DFT results

Crystal; Case; Functional; Remark; EB(Cu 2p3/2) (EF = 0, calibrated to one experimental line) [eV]; Copper 2p3/2 core-electron binding energy shift (ΔCEBE) from the same level in the substrate [eV]
uncovered (111) face of copper; "surface Cu atom (bonded to H and 9 Cu; level with the adsorbate-free surface's top heavy atom; one of 3 alike) beside the adsorbed product of the step NMe2* → MeN=CH2* + H* (earlier: NMe2 is adsorbed alone), coverage 1.14 × 10¹⁴ cm⁻²"; PBEsol ΔSCF on r2SCAN+rVV10 geometries; "its lab check passed, but had no case like this; the product may have lower forms"; 932.74; -0.07